Calculated properties

Crystal, Symmetry, Case, Functional, Remark, Result
K₂Mn₃Te₄, "Ibam, no. 72", -, r²SCAN+rVV10 shifted to the HSE06 gap, -, zero-frequency electronic refractive index 2.38; high-frequency relative permittivity 5.68; refractive index at 589 nm 2.59; static electronic birefringence 0.003; birefringence Δn at 589 nm 0.006; direct absorption onset at α = 1 μm⁻¹ 2.77 eV
Rb₃HgNp₃S₈, "C2/m, no. 12", -, r²SCAN+rVV10, -, DOS at EF with SOC 0.35 per eV per atom
MnPd₄Au₄, "I4/mmm, no. 139", -, DFT (r2SCAN), -, DOS at EF with SOC 0.33 per eV per atom
Ba₂PdAu₃In₄, "P4̄m2, no. 115", -, DFT (r2SCAN), -, ⟨V_Bader⟩(Ba) 27.4 Å^3; ⟨V_Bader⟩(Pd) 24.7 Å^3; ⟨V_Bader⟩(Au) 29.7 Å^3; ⟨V_Bader⟩(In) 22.8 Å^3
SrLaAgS3, Pnma, -, r²SCAN+rVV10, -, NN Ag–S separation 2.51 Å; NN La–S separation 2.86 Å; NN Sr–S separation 3.01 Å
Y2FeRh2Ir2B4, Fmmm, 57Fe Mössbauer spectrum, DFT (r2SCAN), -, Fe isomer shift relative to α-Fe 0.02 mm/s; Mössbauer quadrupole splitting of iron -0.45 mm/s; electric field gradient Vzz at Fe -2.52 ×10²¹ V/m²; electric field gradient asymmetry η at the iron nucleus 0.69
eldfellite (sodium ferric sulfate), -, -, r²SCAN+U, -, paramagnetic Curie temperature θp -49 K
B2 GdAu, -, -, DFT (r2SCAN), -, logarithmic volume derivative of the magnetic moment 0.03; hydrostatic bulk modulus 88.9 GPa
AgCuF4, P21/c, -, DFT (r2SCAN), -, me* 2.60 m₀
Ba2YHfO6, Fm-3m, -, DFT (r2SCAN), -, ⟨V_Bader⟩(Ba) 23.9 Å^3; ⟨V_Bader⟩(Y) 11.8 Å^3; ⟨V_Bader⟩(Hf) 9.7 Å^3; ⟨V_Bader⟩(O) 14.9 Å^3
Sr3Ca5Te8, R-3m, -, r²SCAN+rVV10 shifted to the HSE06 gap, -, zero-frequency electronic refractive index 2.40; high-frequency relative permittivity 5.74; refractive index at 589 nm 2.57; static electronic birefringence 0.002; birefringence Δn at 589 nm 0.003; direct absorption onset at α = 1 μm⁻¹ 3.28 eV
C₈H₁₆CuIN₂, "C222₁, no. 20", -, r²SCAN+rVV10, -, Cu quadrupolar coupling constant CQ (absolute value) 64.2 MHz; highest Cu NQR frequency 32.1 MHz; electric field gradient Vzz at I 28.0 ×10²¹ V/m²; electric field gradient asymmetry η at the iodine nucleus 0.03; I quadrupolar coupling constant CQ (absolute value) 465 MHz; highest I NQR frequency 140 MHz
Fe2CoGaN, P4/mmm, -, DFT (r2SCAN), -, maximum ρλ over the transport axes 22.8 ×10⁻¹⁶ Ω m²; spin polarization of the current 20 %
KHS2O7, P21/c, -, DFT (r2SCAN), -, elastic stiffness constant C11 26.3 GPa; elastic stiffness constant C12 9.6 GPa; elastic stiffness constant C13 12.6 GPa; elastic stiffness constant C22 28.7 GPa; elastic stiffness constant C23 13.5 GPa; elastic stiffness constant C33 26.5 GPa
FrLiLa₂O₄, "Cmcm, no. 63", -, hybrid DFT (HSE06), -, computed direct band gap 4.55 eV; computed band gap with SOC 4.45 eV; computed direct band gap with SOC 4.45 eV
Ca₂TeI₂, "R3̄m, no. 166", -, r²SCAN+rVV10, -, computed band gap Eg 2.93 eV
Sr₂MgPt₃Ga₄, "P4̄m2, no. 115", -, DFT (r2SCAN), -, K0 88 GPa
Rb2Pb(CO3)2, R-3m, -, DFT (r2SCAN), -, Rb 4p electron count per atom (filled states) 6.0; barycentre of the filled part of the Rb 4p band referenced to the valence band edge Ev -9.36 eV; Pb 6s electron count per atom (filled states) 1.9; barycentre of the filled part of the Pb 6s band referenced to the valence band edge Ev -5.42 eV; Pb 6p electron count per atom (filled states) 0.9; barycentre of the filled part of the Pb 6p band referenced to the valence band edge Ev -4.77 eV
C₂₆H₃₉Cl₂N₂O₄Y, "C2, no. 5", -, r²SCAN+rVV10 shifted to the HSE06 gap, -, zero-frequency electronic refractive index 1.68; high-frequency relative permittivity 2.82; refractive index at 589 nm 1.71; static electronic birefringence 0.136; birefringence Δn at 589 nm 0.158; V-number 30
Zr₂Rh₂In, "P4/mbm, no. 127", -, DFT (r2SCAN), -, "Drude plasma frequency 3.96 eV; vF,rms 4.40 ×10⁵ m/s; ρλ 14.7 ×10⁻¹⁶ Ω m²; smallest intraband plasma frequency 3.82 eV; largest principal plasma frequency 4.22 eV; ρλ product along the best axis 14.5 ×10⁻¹⁶ Ω m²"
Pb6SeS5, C2/m, -, r²SCAN+rVV10 shifted to the HSE06 gap, -, zero-frequency electronic refractive index 3.77; high-frequency relative permittivity 14.2; refractive index at 589 nm 4.63; static electronic birefringence 0.004; birefringence Δn at 589 nm 0.011; direct absorption onset at α = 1 μm⁻¹ 0.94 eV
K₂HfTe₃O₁₂, "R3̄m, no. 166", -, r²SCAN shifted to the HSE06 gap, -, direct absorption onset at α = 1 μm⁻¹ 4.23 eV; computed absorption edge offset above Eg 0.76 eV; direct absorption onset at α = 10 μm⁻¹ 4.79 eV; α_dir(589 nm) 0.00 per μm; limiting efficiency of a 0.5-micrometre-thick solar cell based on the direct absorption spectrum 0.0 %
Mg₃CrH₈, "P2₁2₁2₁, no. 19", -, r²SCAN shifted to the HSE06 gap, -, direct absorption onset at α = 1 μm⁻¹ 3.39 eV; computed absorption edge offset above Eg 0.11 eV; direct absorption onset at α = 10 μm⁻¹ 3.65 eV; α_dir(589 nm) 0.00 per μm; limiting efficiency of a 0.5-micrometre-thick solar cell based on the direct absorption spectrum 1.8 %
NbVGaC, P63mc, -, DFT (r2SCAN), -, electric field gradient Vzz at Nb 4.99 ×10²¹ V/m²; electric field gradient asymmetry η at the niobium nucleus 0.00; Nb quadrupolar coupling constant CQ (absolute value) 38.6 MHz; highest Nb NQR frequency 6.43 MHz; electric field gradient Vzz at V 0.35 ×10²¹ V/m²; electric field gradient asymmetry η at the vanadium nucleus 0.00
RbNaPoCl6, P312, -, r²SCAN+rVV10, -, Rb 4p electron count per atom (filled states) 6.0; barycentre of the filled part of the Rb 4p band referenced to the valence band edge Ev -8.34 eV; Po 6p electron count per atom (filled states) 2.4; Cl 3p electron count per atom (filled states) 5.5; barycentre of the filled part of the Cl 3p band referenced to the valence band edge Ev -1.12 eV
C₁₈H₇F₅, "C2/c, no. 15", -, r²SCAN+rVV10, -, ⟨V_Bader⟩(C) 10.1 Å^3; ⟨V_Bader⟩(H) 6.9 Å^3; ⟨V_Bader⟩(F) 15.9 Å^3
Y5ZnAl4, P4/mmm, -, DFT (r2SCAN), -, interband ε2 at 0.5 eV 16; interband ε2 at 0.75 eV 8.9; interband ε2 at 1 eV 15; interband ε2 at 1.25 eV 26; interband ε2 at 1.5 eV 38; interband ε2 at 2 eV 31
BaEr2CoO5, Immm, -, r²SCAN+U, 4f levels left out; 4f moments left out, ∂Eg/∂p -27.2 meV/GPa; computed band gap volume deformation potential 4.05 eV; computed dE_g^dir/d ln V 3.76 eV; logarithmic volume derivative of the magnetic moment 0.06; hydrostatic bulk modulus 149 GPa
MnRh₃Ga₄, "P4/mmm, no. 123", -, DFT (r2SCAN), -, real part of the dielectric function at 633 nm 0.26; dielectric loss factor ε″ at 633 nm wavelength 16
Ac4SbBr5, C2/m, -, r²SCAN+rVV10, -, Ac 6d electron count per atom (filled states) 2.0; occupied Ac 6d band center relative to the Fermi level -3.14 eV; Ac 5f electron count per atom (filled states) 0.3; occupied Ac 5f band center relative to the Fermi level -4.11 eV; Sb 5s electron count per atom (filled states) 1.3; occupied Sb 5s band center relative to the Fermi level -9.71 eV
C₁₅H₉BrClF₄IO₃, "P1̄, no. 2", -, r²SCAN+rVV10, -, I 5p electron count per atom (filled states) 4.1; barycentre of the filled part of the I 5p band referenced to the valence band edge Ev -3.30 eV; Br 4p electron count per atom (filled states) 5.0; barycentre of the filled part of the Br 4p band referenced to the valence band edge Ev -1.98 eV; Cl 3p electron count per atom (filled states) 5.6; barycentre of the filled part of the Cl 3p band referenced to the valence band edge Ev -1.35 eV
CaPdBi2, Cmcm, -, r²SCAN+rVV10, -, density of states at the Fermi level 0.45 per eV per atom